First-principles data

compound	space group	case	theory	remark	result
gas-phase reaction B(NEt2)3 + NH3 → B(NH2)(NEt2)2 + HNEt2	-	-	transition-state theory on ωB97M(2)//PBE0-D3(BJ)	not checked against measurements; the barrier from the reactants' complex may be much higher	decadic logarithm of the rate per molecule (s⁻¹) at T = 200 °C with 100 Pa of the co-reactant -11.9; decadic logarithm of the rate per molecule (s⁻¹) at T = 300 °C with 100 Pa of the co-reactant -9.3; decadic logarithm of the rate per molecule (s⁻¹) at T = 400 °C with 100 Pa of the co-reactant -7.5
hexagonal lanthanum sesquioxide	P-3m1	Na_i defect, at the lowest point of the migration energy curve	PBEsol	not checked against measurements	lowest eigenvalue of the elastic dipole tensor in charge state +1, with the Fermi level at the VBM (positive for lattice expansion) 4.4 eV; middle of the three eigenvalues of the elastic dipole P, charge state q = +1, Fermi level pinned at the VBM, P > 0 for expansion 5.1 eV; highest elastic dipole principal value for the defect with charge +1, Fermi level at the top of the valence band (expansion positive) 5.1 eV
clean W(110)	-	reaction Hf(NMe2)4 → C8H23HfN4* + H* (by C-H scission; Hf(NMe2)4 = tetrakis(dimethylamido)hafnium) at a full inhibitor layer of trichloro(propyl)silane (bound by Si(nPr)Cl3 → SiC3H7* + 3 Cl*; 1.3 per nm²), less one molecule per cell,, surface cell area 1.48 nm²	r2SCAN+rVV10	not checked against measurements; the inhibitors move aside, over an unknown barrier	TS energy relative to separated reactants -3.45 eV; barrier height measured from the adsorbed state 0.40 eV; inhibitor-induced shift in transition-state energy (inhibited minus uninhibited surface, each at its best site) 0.16 eV; energy of the adsorbed products relative to the separated reactants -4.51 eV
disilicon dinitride oxide (Si2N2O)	Cmc2_1	C_N-V_O associate, charge +2, spin 1/2, about C1 symmetry, nucleus: O with 2 Si at 1.61 to 1.63 Å, 2.77 Å from the atom with the most spin	HSE06	-	site-projected net spin of p character (PAW sphere) 0.015 electrons
gaseous CuI2	-	name: copper diiodide	r2SCAN-D4//ωB97X-D3(BJ)	the double hybrid and the other functionals disagree; includes a large, rough spin-orbit shift	vertical IE 8.82 eV
low-density a-InGaZnO4 model with ρ = 4.75 g·cm⁻³	-	Zn atom (bonded to 4 O; 3.23 Å from the defect) at an O vacancy holding one H (charge +1; as H on metal; the missing O was bonded to 1 In and 2 Ga; nearest metals In at 2.0 Å, Ga at 2.7 Å, Ga at 2.9 Å, Zn at 3.2 Å and Zn at 3.3 Å)	r2SCAN	not checked against measurements; a learned potential made the glass; includes a lasting rearrangement of the glass; without the cell's charged background, about 0.2 eV higher per unit of positive charge; with the core hole its sign may differ	initial-state contribution to the Zn 1s binding energy shift from the average over Zn atoms in the defect-free film 0.21 eV; defect-induced initial-state shift in the Zn 1s binding energy of the same atom 0.12 eV
polar o-ZrO2 with 18.8% of the cations replaced by Sc and 4.69% of the O sites left vacant as compensation	-	zero external stress, one Zr26Sc6O61 SQS supercell, one domain, index 1 for the long axis and 3 for the polar axis, pointing along P relative to fluorite	HSE06	not checked against measurements; the polar phase is strongly distorted; a more distorted form of the stress-free polar phase is lower; functionals disagree widely	33 component of the piezoelectric stress tensor e 0.00 C/m2
HfO2	Pca21	C on O's site, charge +3, spin 1/2, on the O site with 4 Hf at a mean 2.18 Å, about C1 symmetry, nucleus: Hf with 7 O at 2.02 to 2.28 Å, 3.21 Å from the atom with the most spin	HSE06	the electron may be partly the host's own; the isotropic part lacks core polarization	smallest-magnitude principal value of the ¹⁷⁷Hf hyperfine tensor 27.9 MHz; hafnium-177 hyperfine interaction tensor eigenvalue with the middle absolute value 28.4 MHz; principal component of A(¹⁷⁷Hf) with the largest absolute value 33.8 MHz